Within DD-PBE0 on HSE06 geometries, a pair made of nitrogen on a lattice site and beryllium on a lattice site in cubic diamond (C) (charge +1, spin 1, about C3v symmetry, nucleus: C with 4 C at 1.54 to 1.55 Å, 2.43 Å from the atom with the most spin, mean of 6 alike) is found to have a carbon-13 contact hyperfine coupling of 5.97 MHz, a ¹³C anisotropic hyperfine parameter b (A∥ = a + 2b) of 2.42 MHz and a spin-up minus spin-down electron count in the atom's Voronoi cell of 0.034 electrons.
Ruthenium substituting for silicon in 4H-SiC (space group P6₃mc) (4H polytype, charge -1, spin 1/2, on the hexagonal site of Si, about Cs symmetry, nucleus: C with 3 Si at 1.85 to 1.87 Å and 1 Ru at 2.00 Å, 2.0 Å from the atom with the most spin, mean of 2 alike) was studied in r²SCAN on HSE06 geometries (remark: in a test radical the isotropic part was over 25% off the all-electron value), where its carbon-13 contact hyperfine coupling equals -6.16 MHz and its ¹³C anisotropic hyperfine parameter b (A∥ = a + 2b) equals 3.30 MHz.